First-principles data

[r2SCAN-L] B4N2PSb (space group Cm, no. 8), -2% biaxial strain in the (100) plane: electronic DOS in a window of about ±0.2 eV centered on the Fermi energy = 0.111 states/eV per atom
[r2SCAN+D3(BJ)] W2NbS4Te2 (space group P3m1, no. 156): electronic DOS in a window of about ±0.2 eV centered on the Fermi energy = 0.381 states/eV per atom
[hybrid DFT (HSE06)] Ca2LaInSi (space group I4mm, no. 107), -1.5% biaxial strain in the (001) plane: electronic DOS in a window of about ±0.2 eV centered on the Fermi energy = 0.697 states/eV per atom
[PBEsol+SOC] Co2NiAl3 (space group P4/mmm): electronic DOS in a window of about ±0.2 eV centered on the Fermi energy = 0.567 states/eV per atom
[DFT (r2SCAN)] CoIn6 (space group P4/mmm, no. 123), -2% uniaxial strain along [100]: electronic DOS in a window of about ±0.2 eV centered on the Fermi energy = 0.637 states/eV per atom, strain energy = 2.232 meV/atom, axial stress under uniaxial loading (tensile positive) = -1.161 GPa
[DFT (PBEsol)] Re4Fe2PdNi3 (space group P4mm, no. 99): electronic DOS in a window of about ±0.2 eV centered on the Fermi energy = 1.039 states/eV per atom, electron spin polarization in an energy window around EF = 9.61 %, largest on-site spin moment = 1.991 μ_B
[DFT (PBEsol)] Ta5W4Co (space group P4/mmm, no. 123): electronic DOS in a window of about ±0.2 eV centered on the Fermi energy = 0.659 states/eV per atom, modulus of rigidity (Hill average) = 83.51 GPa, E_Hill = 226.1 GPa, elastic tensor component C11 = 395.9 GPa, elastic tensor component C12 = 203.7 GPa, elastic tensor component C13 = 178.7 GPa
[DFT (PBEsol)] ScCu2GeP (space group I4mm, no. 107), on the lattice of YCu2GeP: electronic DOS in a window of about ±0.2 eV centered on the Fermi energy = 0.498 states/eV per atom
[DFT (r2SCAN)] Y2CoMnO6 (space group R-3) (remark: doubtful: the run may have ended in a false, metastable or unconverged electronic or spin state): electronic DOS in a window of about ±0.2 eV centered on the Fermi energy = 1.195 states/eV per atom, largest on-site spin moment = 0.001 μ_B
[hybrid DFT (HSE06)] Pd2In (space group C2/m, no. 12): electronic DOS in a window of about ±0.2 eV centered on the Fermi energy = 0.232 states/eV per atom, modulus of rigidity (Hill average) = 48.13 GPa, E_Hill = 129.6 GPa, Poisson's ratio (Hill) = 0.346, polycrystalline P-wave velocity = 4.318 km s⁻¹, transverse wave speed cT in a polycrystalline solid = 2.095 km s⁻¹
[vdW-DF2] Ge3SnC6 (space group R3m): electronic DOS in a window of about ±0.2 eV centered on the Fermi energy = 0.133 states/eV per atom
[WC] NiZn2Al (space group P63/mmc, no. 194), on the lattice of PtZn2Al: electronic DOS in a window of about ±0.2 eV centered on the Fermi energy = 0.278 states/eV per atom
[TPSS] Pt2CuAl (space group P2/m, no. 10): electronic DOS in a window of about ±0.2 eV centered on the Fermi energy = 0.492 states/eV per atom, Fermi-surface average of vF = 5.039 10⁵ m/s
[DFT (r2SCAN)] TiRu4Al3 (space group P4/mmm): electronic DOS in a window of about ±0.2 eV centered on the Fermi energy = 0.703 states/eV per atom
[hybrid DFT (HSE06)] LuZr8 (space group P6/mmm, no. 191): electronic DOS in a window of about ±0.2 eV centered on the Fermi energy = 0.458 states/eV per atom
[SCAN] NbSiC2 (space group R3m): electronic DOS in a window of about ±0.2 eV centered on the Fermi energy = 0.485 states/eV per atom, Fermi-surface average of vF = 3.269 10⁵ m/s